DSH run on TiSrSi2O7 in Cmcm, #63, Mo atom occupying a Ti lattice site, on 1 of 4 sublattice sites finished: computed E_LUMO − E_HOMO = 4.886 eV
evGW0@r2SCAN run on Ag2LiSbSe4 in I-4, #82 finished: computed E_LUMO − E_HOMO = 0.986 eV
LDA run on Sn5Ge8C in Cm finished: computed E_LUMO − E_HOMO = 0.000 eV
HSE run on Al2Ru in I4/mmm, #139, Pd atom occupying an Al lattice site, on 1 of 18 sublattice sites finished: computed E_LUMO − E_HOMO = 0.000 eV
GGA-PBEsol run on B3Si in Imma, Li substituting for B (site 2 of 4), 1 in 48 (remark: doubtful: the cell isn't fully relaxed) finished: computed E_LUMO − E_HOMO = 0.056 eV
HSE run on Al3InB2As6 in P1, #1, Si atom occupying a B lattice site (site 1 of 2), on 1 of 4 sublattice sites finished: computed E_LUMO − E_HOMO = 0.000 eV
r2SCANh run on Nb2O5 in P-1, Al substituting for Nb, 1 in 8 finished: computed E_LUMO − E_HOMO = 0.996 eV, net spin magnetisation per cell = 2 μ_B, maximum local spin moment = 1.119 μ_B
HSE run on GaIn5P4Sb2 in P3m1, #156, neutral In vacancy defect (site 5 of 5), 36-atom supercell finished: computed E_LUMO − E_HOMO = 0.000 eV
GGA-PBEsol run on D4-ordered AgSbTe2, Cl atom occupying a Te lattice site, Cl doping level: 12.5% finished: computed E_LUMO − E_HOMO = 0.000 eV
DD-RSH-CAM run on wolframite-type WZnO4, Ag atom occupying a Zn lattice site, on 1 of 4 sublattice sites finished: computed E_LUMO − E_HOMO = 3.038 eV, net spin magnetisation per cell = 1 μ_B, maximum local spin moment = 0.651 μ_B
r2SCAN+rVV10 run on MoSTe in P-6m2, #187, Se atom occupying a S lattice site, on 1 of 8 sublattice sites finished: computed E_LUMO − E_HOMO = 0.000 eV
vdW-DF2 run on Cd2Ba2Sb3 in C2/m, #12 finished: computed E_LUMO − E_HOMO = 0.000 eV